Task: estimate the DFT (r2SCAN) result for AlScCO [P6$_3$mc, no. 186].
Answer: ρ$_{calc}$ 3.58 g/cm³, energy relative to the most stable decomposition products -36 meV/atom and cohesive energy E$_c$ 6.45 eV atom⁻¹

Task: estimate the r²SCAN+rVV10 result for FeSi4P4 [P1].
Answer: ρ$_{calc}$ 3.41 g/cm³, energy relative to the most stable decomposition products -38 meV/atom and cohesive energy E$_c$ 4.54 eV atom⁻¹

Task: estimate the DFT (r2SCAN) result for NaK$_2$Sb [P6$_3$/mmc, no. 194].
Answer: ρ$_{calc}$ 2.46 g/cm³, energy relative to the most stable decomposition products -16 meV/atom and cohesive energy E$_c$ 1.92 eV atom⁻¹

Q: What does DFT (r2SCAN) give for Ni$_2$BaAs$_2$ [P4/mmm, no. 123]?
A: The heat of formation is -0.7 eV atom⁻¹.

Q: What does DFT (r2SCAN) give for W$_2$BaCs$_2$O$_8$ [C2/c, no. 15]?
A: The ρ$_{calc}$ is 5.72 g/cm³, the energy relative to the most stable decomposition products is -1 meV/atom and the cohesive energy E$_c$ is 5.84 eV atom⁻¹.

Q: What does DFT (r2SCAN) give for SnS$_2$O$_7$ [P3, no. 143]?
A: The ρ$_{calc}$ is 3.43 g/cm³ and the cohesive energy E$_c$ is 4.31 eV atom⁻¹.

Task: estimate the VASP (PBEsol with hybrid band edges) result for SnS doped to 10^15.8 cm⁻³ with lithium, grown at 400 °C in 10^−2.5 bar of hydrogen with the anion chemical potential a fraction 1 of the way from the anion-poor to the anion-rich limit, and subsequently annealed at 275 °C (remark: hydrogen from H2 or its compound with the anion, whichever gives it the lower chemical potential; an upper limit).
Answer: log10 of the compensating charge density in cm⁻³ 12

Task: estimate the r²SCAN+rVV10 result for PdNa$_6$Cs$_2$ [P$\bar{4}$m2, no. 115].
Answer: ρ$_{calc}$ 1.71 g/cm³ and cohesive energy E$_c$ 1.33 eV atom⁻¹

Task: estimate the DFT code (PBEsol) result for HfO2: monoclinic HfO2 with 1 Ag, 1 F and 1 H added, in charge state +2, structure 72155e.
Answer: relative energy (starting structure = 0) -0.27 eV

Q: What does the study of a defect (r²SCAN+rVV10, against HSE06's band edges) give for P on S's site in Nd2TeS2 [P-3m1]?
A: The defect formation energy at mid-gap under the most favorable growth conditions is 1.13 eV.

Task: estimate the DFT (r2SCAN) result for LaIrAgGe2 [P4/nmm].
Answer: net spin moment 0.0 μB per atom

Q: What does G0W0@r²SCAN give for HgAgSeBr [Pmma, no. 51]?
A: The quasi-particle gap from single-shot GW is 2.12 eV.